First-principles data

r2SCAN+rVV10 gives Ca-doped monoclinic ZrO2 (P21/c) with Ca on 3.12% of cation sites and charge-compensating vacancies on 1.56% of O sites (epitaxial constraint: polar phase (001), biaxial strain -1%, orientation of lowest energy for this phase, 1 SQS, Zr31CaO63) an average QTAIM atomic charge of Ca of 1.57 e, an average QTAIM atomic charge of Zr of 2.68 e and an average QTAIM atomic charge of O of -1.34 e.